Calculated properties

r²SCAN0 run on CsAgSnCl6 in P312, +4.5% shear strain between [11-20] and [1-100] finished: calculated band gap E_g = 4.35 eV
r2SCAN run on KAuS2 in P4/mbm finished: calculated band gap E_g = 1.26 eV